CsMnF4·2H2O (C2/c): calculated and measured properties

Density. In the lab it is 3.19 g/cm³ (monoclinic, C2/c, measured density). Calculations give 3.22 g/cm³ with r2SCAN+U.